DFT results

[r²SCAN] Cu2GeSe2Te (space group Imm2): volume per atom = 23.2 Å3/atom